We ran LAK ΔSCF on r²SCAN geometries on a Zn atom (neighbours O at 2.02, 2.06, 2.07 and 2.12 Å; H at 1.72 Å; nearest metal Zn at 2.82 Å; 1.72 Å from the defect) at an O vacancy holding one H (charge +1; as H on metal; the missing O was bonded to 2 Ga and 1 Zn; nearest metals Ga at 1.8 Å, Ga at 2.0 Å, Zn at 2.7 Å, Zn at 2.9 Å and Zn at 3.2 Å) in a-InGaZnO₄ (cooling rate 3 K/ps) (remark: not checked against measurements; a learned potential made the glass; without the cell's charged background, about 0.2 eV higher per unit of positive charge) and found that its Zn 2p XPS binding energy shift vs. the mean over Zn atoms in the defect-free film is -0.12 eV.